SrYAgSe3 (Cmcm)
functional: PBEsol
speed of sound (shear waves, polycrystal): 1.679 km/s
Debye temperature Θ<sub>D</sub> from the average sound velocity: 193.2 K

AlTlCu<sub>2</sub>SeS<sub>3</sub> (P1)
functional: PBEsol
speed of sound (shear waves, polycrystal): 2.220 km/s
Debye temperature Θ<sub>D</sub> from the average sound velocity: 270.7 K

Ag<sub>3</sub>CsBr<sub>4</sub> (Pm-3m)
functional: LDA
speed of sound (shear waves, polycrystal): 1.312 km/s
Debye temperature Θ<sub>D</sub> from the average sound velocity: 146.2 K

KNaTl2I4 (P2/m)
functional: PBEsol
speed of sound (shear waves, polycrystal): 1.154 km/s
Debye temperature Θ<sub>D</sub> from the average sound velocity: 112.7 K

Tl2SnMg2Te4 (C2/m)
functional: PBEsol
speed of sound (shear waves, polycrystal): 1.399 km/s
Debye temperature Θ<sub>D</sub> from the average sound velocity: 146.5 K

Sn<sub>2</sub>Al<sub>2</sub>SeS<sub>3</sub> (Fmm2)
functional: MACE-MPA-0 (machine-learned potential)
speed of sound (shear waves, polycrystal): 2.153 km/s
Debye temperature Θ<sub>D</sub> from the average sound velocity: 245.2 K

MgGeAs2 (Pna21)
functional: PBEsol
speed of sound (shear waves, polycrystal): 2.416 km/s
Debye temperature Θ<sub>D</sub> from the average sound velocity: 276.4 K

FeMn<sub>3</sub>Co<sub>4</sub> (Im-3m)
functional: PET-OMat-S (machine-learned potential)
speed of sound (shear waves, polycrystal): 3.440 km/s
Debye temperature Θ<sub>D</sub> from the average sound velocity: 500.6 K

Co<sub>2</sub>RuGeSi<sub>2</sub> (P4mm)
functional: HSE06
speed of sound (shear waves, polycrystal): 2.672 km/s
Debye temperature Θ<sub>D</sub> from the average sound velocity: 395.9 K

InLaSe<sub>2</sub> (Pmn2<sub>1</sub>)
functional: PBEsol
speed of sound (shear waves, polycrystal): 2.184 km/s
Debye temperature Θ<sub>D</sub> from the average sound velocity: 244.8 K

AlNi (Pmmn)
functional: r²SCAN
speed of sound (shear waves, polycrystal): 3.521 km/s
Debye temperature Θ<sub>D</sub> from the average sound velocity: 514.0 K

Bi<sub>4</sub>HgCd<sub>3</sub>As<sub>4</sub> (P3m1)
functional: PBEsol
speed of sound (shear waves, polycrystal): 1.425 km/s
Debye temperature Θ<sub>D</sub> from the average sound velocity: 161.0 K

Al<sub>6</sub>Ir<sub>2</sub>CoTi<sub>3</sub> (Cmmm)
functional: PET-OMat-S (machine-learned potential)
speed of sound (shear waves, polycrystal): 3.410 km/s
Debye temperature Θ<sub>D</sub> from the average sound velocity: 459.6 K

InNaH<sub>4</sub> (Cmcm)
functional: PBEsol
speed of sound (shear waves, polycrystal): 1.558 km/s
Debye temperature Θ<sub>D</sub> from the average sound velocity: 212.3 K

Hg<sub>2</sub>CdZnSeTe<sub>3</sub> (Pmm2)
functional: Stillinger-Weber (force field)
speed of sound (shear waves, polycrystal): 1.653 km/s
Debye temperature Θ<sub>D</sub> from the average sound velocity: 176.0 K

Al<sub>2</sub>VNb<sub>5</sub> (I4/mmm)
functional: PET-OMat-S (machine-learned potential)
speed of sound (shear waves, polycrystal): 2.658 km/s
Debye temperature Θ<sub>D</sub> from the average sound velocity: 345.2 K